Computed values

Within DFT-HSE06, triclinic intermetallic V3W3Mo (space group P-1) is found to have a calculated band-gap energy of 0.00 eV. TiTa4Mn5 (space group P4/mmm) was studied in PBEsol+DMFT, where its calculated band-gap energy equals 0.00 eV. Within DFT-HSE06, monoclinic ZnCdO2 (zinc cadmium oxide) (space group Cm) is found to have a calculated band-gap energy of 1.61 eV. A two-dimensional crystal of orthorhombic In3GaSe3S (space group Pmc21) (2L) was studied in r²SCAN+D4, where its calculated band-gap energy equals 1.59 eV. A film with its surfaces parallel to the (100) planes of intermetallic NbIr2Cu (~8 Å thick ({110} of the parent tetragonal lattice), outermost Cu replaced by Pd) was studied in DFT-HSE06, where its calculated band-gap energy equals 0.00 eV. monoclinic CsRhS2 (cesium rhodium sulfide) (space group C2/m) was studied in DFT-HSE06, where its calculated band-gap energy equals 2.13 eV. triclinic Hg2Zn3CdS2Se4 (space group P1) was studied in DFT-PBEsol (remark: doubtful: it relaxed to a cell whose proportions differ from the given one's by over 8%), where its calculated band-gap energy equals 0.33 eV. monoclinic intermetallic IrNiCuAg4 (space group Cm) was studied in HISS, where its calculated band-gap energy equals 0.00 eV. Within DFT-HSE06, a (001) slab of tetragonal intermetallic Ru5Pt4 (space group I4/mmm) (7.6 Å thin film) is found to have a calculated band-gap energy of 0.00 eV. A (11-20) slab of trigonal SrZnBiH (strontium zinc bismuth hydride) (space group P3m1) (11.2 Å thin film) was studied in HSE12, where its calculated band-gap energy equals 1.92 eV. A two-dimensional crystal of triclinic ReSTe (space group P-1) (layer number N = 1) was studied in HSEsol, where its calculated band-gap energy equals 1.66 eV. Within MS-B86bl, a (11-20) slab of rhombohedral Rb4PtAs2 (rubidium platinum arsenide) (space group R-3m) (11.6 Å thin film) is found to have a calculated band-gap energy of 0.00 eV. Pt3Pd2Ga (space group C2/m) was studied in DFT-HSE06, where its calculated band-gap energy equals 0.00 eV. Within DFT-HSE06, monoclinic Mg2SiGeP2As2 (space group C2) is found to have a calculated band-gap energy of 2.01 eV. The (010) surface of RbGeF2Cl (space group P21/m) (15.0 Å film) was studied in HISS, where its calculated band-gap energy equals 5.10 eV. orthorhombic Ni5GeAs2 (space group Immm) was studied in DFT-HSE06, where its calculated band-gap energy equals 0.00 eV. Nb2CoSi2 (space group C2/m) was studied in HSE12s, where its calculated band-gap energy equals 0.00 eV. orthorhombic intermetallic Sr2Bi3 (space group Pnna) was studied in HSEsol, where its calculated band-gap energy equals 0.00 eV. Within DFT-r2SCAN, hexagonal Y2PtAs2 (yttrium platinum arsenide) (space group P63mc) is found to have a calculated band-gap energy of 0.00 eV. A (110) slab of monoclinic Pt2ZnSi2 (platinum zinc silicide) (space group C2/m) (12.4 Å thin film) was studied in DFT-HSE06, where its calculated band-gap energy equals 0.00 eV. A (110) slab of tetragonal intermetallic NiAgAl2 (space group P4/mmm) (6.1 Å thin film) was studied in DFT-HSE06, where its calculated band-gap energy equals 0.00 eV. The (100) surface of Cu2SiSSe2 (space group Cmc21) (5.7 Å film) was studied in GW (G0W0 from r²SCAN), where its calculated band-gap energy equals 2.84 eV. Within DFT-HSE06, monoclinic MgHgTeSe (space group Pm) is found to have a calculated band-gap energy of 1.17 eV. A (11-20) slab of rhombohedral YAgOSe (space group R-3m) (7.9 Å thin film) was studied in DFT-HSE06, where its calculated band-gap energy equals 2.03 eV.